First-principles data

With r2SCAN+rVV10, we obtain for C20H26N4 [P-1] a nearest neighbours (C–H) of 1.08 Å, a nearest neighbours (C–N) of 1.33 Å, a nearest neighbours (N–N) of 1.35 Å and a nearest neighbours (C–C) of 1.39 Å.

With r2SCAN+rVV10, we obtain for C5H6N4 [P-1] an electrons per atom (filled shells, C 2p) of 2.6, a band centre from the valence band top (filled shells, C 2p) of -5.48 eV, an electrons per atom (filled shells, H 1s) of 0.6, a band centre from the valence band top (filled shells, H 1s) of -6.48 eV, an electrons per atom (filled shells, N 2p) of 3.9 and a band centre from the valence band top (filled shells, N 2p) of -3.81 eV.

With r2SCAN+rVV10, we obtain for KTl2BrF2 [P21/m] a mean Bader charge (K) of 0.87 e, a mean Bader charge (Tl) of 0.73 e, a mean Bader charge (Br) of -0.72 e and a mean Bader charge (F) of -0.80 e.

Calculations on SrTa4O11 [P6322] with r2SCAN yield a gap slope with pressure of 21.5 meV/GPa, a computed gap slope with log volume of -3.99 eV, a computed least direct gap slope with log volume of -3.97 eV and a hydrostatic bulk modulus of 186 GPa.

With r2SCAN, we obtain for IrPt3Sn4 [P2/m] an interband ε2 (3 eV) of 10 and an interband ε2 (5 eV) of 10.

Calculations on Ca3Pa2ZrN6 [C2/m] with r2SCAN yield a volume of 14.7 Å³ per atom.

With r2SCAN, we obtain for InIrS [Pmn21] a bulk modulus of 116 GPa.

With HSE06, we obtain for C24H18CuN8O2 [P-1] a sizes of the largest moments within atomic spheres (Cu) of 0.67 μB.